Compound & Space group & Case & Theory & Remark & Result \\
\hline
aluminum niobate (AlNbO$_4$) & C2/c & - & HLE16 & doubtful & electron band mass 4.69 m₀ \\
Mg8LaSb6 & R-3 & Bi substituting for Sb, 1 in 12 & optB86b-vdW & - & electronic DOS in a window of about ±0.4 eV centered on the Fermi energy 0.230 states/eV per atom \\
Sr$_2$AgCu$_3$P$_4$ & P$\bar{4}$m2 & neutral point defect $\mathrm{Ag_{P}}$ (site 1 of 3), 30 atoms per supercell & r²SCAN+SOC & - & electronic DOS in a window of about ±0.4 eV centered on the Fermi energy 0.303 states/eV per atom \\
TiSnPt2Se8 & Cm & sheet, 1 layer & mBEEF & - & CBM depth below vacuum 4.98 eV \\
GaSF & - & ultrathin sheet & r²SCAN+D4 & doubtful & CBM depth below vacuum 3.24 eV \\
AgSn$_2$As$_3$ & Cc & point defect $\mathrm{C_{As}}$ (site 1 of 3), substitution level 1/18 & DFT (LDA) & doubtful: it includes the strain energy of another functional's geometry & energy of substitution 2.77 eV \\
CaAuSb & - & slab model of the (10$\bar{1}$0) surface, ~8 Å thick, outermost Au replaced by In & DFT-r2SCAN & - & electronic DOS in a window of about ±0.2 eV centered on the Fermi energy 0.571 states/eV per atom \\
Ga2TeSe & P63mc & sheet, 3 layers & DFT (LDA) & doubtful & ionisation energy 5.68 eV \\
RbCuH$_2$ & Fd$\bar{3}$m & - & DFT-r2SCAN & - & V/N 14.6 Å^3/atom \\
Cd$_5$HgSSe$_5$ & R3 & - & r²SCANh & - & theoretical largest energy gap near the Fermi level 1.372 eV; theoretical electronic gap between occupied and empty levels 1.372 eV \\
Cd3SSeTe & P63mc & P substituting for S, 1 in 6 & DFT-HSE06 & - & energy of substitution 2.37 eV \\
Ru3IrNiAl5 & P4mm & Pt substituting for Ni, 1 in 4 & r²SCAN-L & doubtful: it includes the strain energy of another functional's geometry & energy of substitution -0.73 eV \\
Hf2TiNi4Si4 & Immm & neutral Si vacancy (next to 2 Hf, 6 Ni and 1 Ti), 33-atom cell & OFR2 & - & electronic DOS in a window of about ±0.4 eV centered on the Fermi energy 0.486 states/eV per atom \\
AgMnSe2 & P-3m1 & neutral Mn-on-Ag antisite, 36-atom cell, from the pure elements & DFT-r2SCAN & - & formation energy E$_f$ -1.37 eV \\
D019 WIr3 & P63/mmc & Ti substituting for Ir, 1 in 18 & PET-OMat-S (machine-learned potential) & - & energy of substitution -0.56 eV \\
güggenite (MgCu$_2$O$_3$) & - & point defect $\mathrm{Bi_{Mg}}$, substitution level 1/8 & MS-PBEl & - & electronic DOS in a window of about ±0.4 eV centered on the Fermi energy 0.362 states/eV per atom \\